Simulation summary

Ni$_2$HfSi$_2$ (I4/mmm) by r2SCAN => mean linear thermal expansion (100 K) 5.1 ppm/K, mean linear thermal expansion (200 K) 7.9 ppm/K, mean linear thermal expansion (300 K) 9.0 ppm/K, mean linear thermal expansion (400 K) 9.5 ppm/K, mean linear thermal expansion (500 K) 9.8 ppm/K, mean linear thermal expansion (700 K) 10.0 ppm/K
orthorhombic TiGd$_2$O$_5$ by r2SCAN => mean linear thermal expansion (100 K) 3.2 ppm/K, mean linear thermal expansion (200 K) 6.1 ppm/K, mean linear thermal expansion (300 K) 7.4 ppm/K, mean linear thermal expansion (400 K) 8.0 ppm/K, mean linear thermal expansion (500 K) 8.4 ppm/K, mean linear thermal expansion (700 K) 8.7 ppm/K
Cu3Au-type SnPd$_3$ by r2SCAN => mean linear thermal expansion (100 K) 11.4 ppm/K, mean linear thermal expansion (200 K) 13.8 ppm/K, mean linear thermal expansion (300 K) 14.4 ppm/K, mean linear thermal expansion (400 K) 14.6 ppm/K, mean linear thermal expansion (500 K) 14.7 ppm/K, mean linear thermal expansion (700 K) 14.8 ppm/K; vs experiment: linear thermal expansion coefficient 12.8 10⁻⁶/K (293 K)
C40 CrSi$_2$ by r2SCAN => mean linear thermal expansion (100 K) 2.2 ppm/K, mean linear thermal expansion (200 K) 5.9 ppm/K, mean linear thermal expansion (300 K) 7.5 ppm/K, mean linear thermal expansion (400 K) 8.2 ppm/K, mean linear thermal expansion (500 K) 8.6 ppm/K, mean linear thermal expansion (700 K) 8.9 ppm/K; vs experiment: linear thermal expansion coefficient 13 10⁻⁶/K (hexagonal)
B3 BeSe by r2SCAN => mean linear thermal expansion (100 K) 2.1 ppm/K, mean linear thermal expansion (200 K) 5.6 ppm/K, mean linear thermal expansion (300 K) 7.7 ppm/K, mean linear thermal expansion (400 K) 8.8 ppm/K, mean linear thermal expansion (500 K) 9.4 ppm/K, mean linear thermal expansion (700 K) 9.9 ppm/K
NbAs (I4$_1$md) by r2SCAN => mean linear thermal expansion (1000 K) 7.2 ppm/K, mean linear thermal expansion (1300 K) 7.3 ppm/K
YB$_4$ (P4/mbm) by r2SCAN => mean linear thermal expansion (100 K) 2.2 ppm/K, mean linear thermal expansion (200 K) 4.1 ppm/K, mean linear thermal expansion (300 K) 5.5 ppm/K, mean linear thermal expansion (400 K) 6.5 ppm/K, mean linear thermal expansion (500 K) 7.2 ppm/K, mean linear thermal expansion (700 K) 8.0 ppm/K; vs experiment: linear thermal expansion coefficient 7.68 10⁻⁶/K (ceramic, 293 to 1273 K, quasi-isotropic mean, pressed and sintered)
CrB-type CaSi by r2SCAN => mean linear thermal expansion (100 K) 7.3 ppm/K, mean linear thermal expansion (200 K) 11.6 ppm/K, mean linear thermal expansion (300 K) 12.9 ppm/K, mean linear thermal expansion (400 K) 13.4 ppm/K, mean linear thermal expansion (500 K) 13.7 ppm/K, mean linear thermal expansion (700 K) 13.9 ppm/K